DFT results

PBEsol run on Mg2CdZnTe4 [Cm], -1.5% uniaxial strain along [010] finished: static dielectric constant = 9.5
r²SCAN run on CsGaTe2 [C2/c] finished: static dielectric constant = 9.3
PBEsol run on ZnSiO3 [R3c] finished: static dielectric constant = 24.3
r²SCAN run on NaLiAg2HfS4 [P-42m], +1% biaxial strain in the (001) plane finished: static dielectric constant = 6.5
r²SCAN run on Al4CO4 [Cmc21], -1% uniaxial strain along [010] finished: static dielectric constant = 5.9
r2SCAN+D3(BJ)-ATM run on SrSnO3 [Imma], +6.75% shear strain between [001] and [100] finished: static dielectric constant = 16.6; vs measured: unstrained SrSnO3 (perovskite, Pnma): static permittivity = 18 (ceramic, 293 K, at 1 MHz)
r²SCAN run on SrInClBr2 [P21/m] finished: static dielectric constant = 10.5
PBEsol run on LuInO3 [P21/m], on the lattice of LuYO3 finished: static dielectric constant = 12.9